formula & symmetry & method & result \\
\hline
Rb$_{7}$Au$_{4}$H & C2/m & r2SCAN meta-GGA & average volume of rubidium atoms by Bader partitioning 34.0 Å³; average volume of gold atoms by Bader partitioning 54.6 Å³; average volume of hydrogen atoms by Bader partitioning 16.9 Å³ \\
La$_{2}$Pd$_{4}$Zn$_{5}$ & Fmmm & r2SCAN meta-GGA & average volume of lanthanum atoms by Bader partitioning 22.6 Å³; average volume of palladium atoms by Bader partitioning 20.9 Å³; average volume of zinc atoms by Bader partitioning 15.9 Å³ \\
MgHf4Ru5 & P4/mmm & r2SCAN meta-GGA & average volume of magnesium atoms by Bader partitioning 5.4 Å³; average volume of hafnium atoms by Bader partitioning 12.8 Å³; average volume of ruthenium atoms by Bader partitioning 21.8 Å³ \\
Fe$_{3}$Rh$_{2}$ & I4/mmm & r2SCAN meta-GGA & average volume of iron atoms by Bader partitioning 10.9 Å³; average volume of rhodium atoms by Bader partitioning 16.4 Å³ \\
La$_{2}$Co & C2/m & r2SCAN meta-GGA & average volume of lanthanum atoms by Bader partitioning 32.0 Å³; average volume of cobalt atoms by Bader partitioning 21.8 Å³ \\
Sr2PdAu3Al4 & P-4m2 & r2SCAN meta-GGA & average volume of strontium atoms by Bader partitioning 18.5 Å³; average volume of palladium atoms by Bader partitioning 26.6 Å³; average volume of gold atoms by Bader partitioning 35.0 Å³; average volume of aluminum atoms by Bader partitioning 10.1 Å³ \\
Rb$_{2}$BeSiTe$_{4}$ & Fddd & r²SCAN+rVV10 & average volume of rubidium atoms by Bader partitioning 31.4 Å³; average volume of beryllium atoms by Bader partitioning 3.1 Å³; average volume of silicon atoms by Bader partitioning 15.0 Å³; average volume of tellurium atoms by Bader partitioning 51.5 Å³ \\
Mg$_{3}$AgGa & C2/m & r2SCAN meta-GGA & average volume of magnesium atoms by Bader partitioning 7.6 Å³; average volume of silver atoms by Bader partitioning 36.7 Å³; average volume of gallium atoms by Bader partitioning 36.4 Å³ \\
FePt$_{2}$ & P$\bar{6}$2m & r2SCAN meta-GGA & average volume of iron atoms by Bader partitioning 9.8 Å³; average volume of platinum atoms by Bader partitioning 16.8 Å³ \\
Ta$_{2}$V$_{3}$P$_{2}$ & C2/m & r2SCAN meta-GGA & average volume of tantalum atoms by Bader partitioning 15.9 Å³; average volume of vanadium atoms by Bader partitioning 10.8 Å³; average volume of phosphorus atoms by Bader partitioning 16.7 Å³ \\
NiCuGa2 & Pnma & r2SCAN meta-GGA & average volume of nickel atoms by Bader partitioning 12.7 Å³; average volume of copper atoms by Bader partitioning 12.7 Å³; average volume of gallium atoms by Bader partitioning 13.4 Å³ \\
Cs$_{3}$RbNp$_{2}$Te$_{6}$ & C2/m & r²SCAN+rVV10 & average volume of cesium atoms by Bader partitioning 42.0 Å³; average volume of rubidium atoms by Bader partitioning 29.0 Å³; average volume of neptunium atoms by Bader partitioning 23.1 Å³; average volume of tellurium atoms by Bader partitioning 51.8 Å³ \\
Zn$_{2}$SnSiP$_{4}$ & I$\bar{4}$ & r2SCAN meta-GGA & average volume of zinc atoms by Bader partitioning 14.6 Å³; average volume of tin atoms by Bader partitioning 21.3 Å³; average volume of silicon atoms by Bader partitioning 9.0 Å³; average volume of phosphorus atoms by Bader partitioning 26.5 Å³ \\
Y$_{2}$TiInN & P4/mmm & r2SCAN meta-GGA & average volume of yttrium atoms by Bader partitioning 16.2 Å³; average volume of titanium atoms by Bader partitioning 15.9 Å³; average volume of indium atoms by Bader partitioning 36.8 Å³; average volume of nitrogen atoms by Bader partitioning 15.0 Å³ \\
K2BaHgAs2 & Pmc21 & r²SCAN+rVV10 & average volume of potassium atoms by Bader partitioning 23.2 Å³; average volume of barium atoms by Bader partitioning 28.2 Å³; average volume of mercury atoms by Bader partitioning 30.2 Å³; average volume of arsenic atoms by Bader partitioning 40.6 Å³ \\
Cs$_{2}$Hg$_{3}$Se$_{4}$ & Ibam & r²SCAN+rVV10 & average volume of cesium atoms by Bader partitioning 37.0 Å³; average volume of mercury atoms by Bader partitioning 26.6 Å³; average volume of selenium atoms by Bader partitioning 33.8 Å³ \\
La2NiPt3In2 & P3m1 & r2SCAN meta-GGA & average volume of lanthanum atoms by Bader partitioning 21.4 Å³; average volume of nickel atoms by Bader partitioning 16.5 Å³; average volume of platinum atoms by Bader partitioning 25.0 Å³; average volume of indium atoms by Bader partitioning 20.0 Å³ \\
Hg5At2 & C2/m & r²SCAN+rVV10 & average volume of mercury atoms by Bader partitioning 28.4 Å³; average volume of astatine atoms by Bader partitioning 41.3 Å³ \\
Sr$_{4}$Au$_{2}$O & I4/mmm & r2SCAN meta-GGA & average volume of strontium atoms by Bader partitioning 21.1 Å³; average volume of gold atoms by Bader partitioning 49.2 Å³; average volume of oxygen atoms by Bader partitioning 17.0 Å³ \\
Mg$_{3}$AgAu & Pm$\bar{3}$m & r2SCAN meta-GGA & average volume of magnesium atoms by Bader partitioning 7.6 Å³; average volume of silver atoms by Bader partitioning 32.7 Å³; average volume of gold atoms by Bader partitioning 39.4 Å³ \\
MnAs$_{4}$S$_{7}$ & C2/m & r²SCAN+rVV10 & average volume of manganese atoms by Bader partitioning 11.0 Å³; average volume of arsenic atoms by Bader partitioning 16.9 Å³; average volume of sulfur atoms by Bader partitioning 24.5 Å³ \\
MnWO3F2 & Cmcm & r²SCAN+U & average volume of manganese atoms by Bader partitioning 10.4 Å³; average volume of tungsten atoms by Bader partitioning 9.0 Å³; average volume of oxygen atoms by Bader partitioning 15.6 Å³; average volume of fluorine atoms by Bader partitioning 13.4 Å³ \\
CaV$_{2}$Ir$_{2}$ & I4/mmm & r2SCAN meta-GGA & average volume of calcium atoms by Bader partitioning 13.2 Å³; average volume of vanadium atoms by Bader partitioning 11.3 Å³; average volume of iridium atoms by Bader partitioning 27.7 Å³ \\
CaPt$_{3}$ & R$\bar{3}$m & r2SCAN meta-GGA & average volume of calcium atoms by Bader partitioning 12.8 Å³; average volume of platinum atoms by Bader partitioning 20.2 Å³ \\
Ba$_{2}$CeNiO$_{5}$ & Cmc2$_{1}$ & r²SCAN+U & average volume of barium atoms by Bader partitioning 23.6 Å³; average volume of cerium atoms by Bader partitioning 16.0 Å³; average volume of nickel atoms by Bader partitioning 11.0 Å³; average volume of oxygen atoms by Bader partitioning 15.2 Å³ \\
B$_{6}$O & Cmcm & r2SCAN meta-GGA & average volume of boron atoms by Bader partitioning 6.6 Å³; average volume of oxygen atoms by Bader partitioning 11.5 Å³ \\
TiP$_{2}$S$_{8}$Cl$_{2}$ & P2$_{1}$/c & r²SCAN+rVV10 & average volume of titanium atoms by Bader partitioning 8.8 Å³; average volume of phosphorus atoms by Bader partitioning 10.0 Å³; average volume of sulfur atoms by Bader partitioning 27.9 Å³; average volume of chlorine atoms by Bader partitioning 32.7 Å³ \\
YRhInAl$_{4}$ & P4/mmm & r2SCAN meta-GGA & average volume of yttrium atoms by Bader partitioning 15.5 Å³; average volume of rhodium atoms by Bader partitioning 37.1 Å³; average volume of indium atoms by Bader partitioning 26.7 Å³; average volume of aluminum atoms by Bader partitioning 13.1 Å³ \\
Nb2NiS6 & C2/m & r²SCAN+rVV10 & average volume of nickel atoms by Bader partitioning 12.0 Å³; average volume of niobium atoms by Bader partitioning 11.7 Å³; average volume of sulfur atoms by Bader partitioning 22.6 Å³ \\
LiSmP4O12 & C2/c & r2SCAN meta-GGA & average volume of lithium atoms by Bader partitioning 3.1 Å³; average volume of samarium atoms by Bader partitioning 15.0 Å³; average volume of phosphorus atoms by Bader partitioning 2.8 Å³; average volume of oxygen atoms by Bader partitioning 16.1 Å³ \\
Mg2Ni2Ga & C2/c & r2SCAN meta-GGA & average volume of magnesium atoms by Bader partitioning 6.2 Å³; average volume of nickel atoms by Bader partitioning 21.4 Å³; average volume of gallium atoms by Bader partitioning 20.1 Å³ \\
NaCoNbSe$_{3}$ & P2$_{1}$/m & r2SCAN meta-GGA & average volume of sodium atoms by Bader partitioning 9.8 Å³; average volume of cobalt atoms by Bader partitioning 12.5 Å³; average volume of niobium atoms by Bader partitioning 13.6 Å³; average volume of selenium atoms by Bader partitioning 29.9 Å³ \\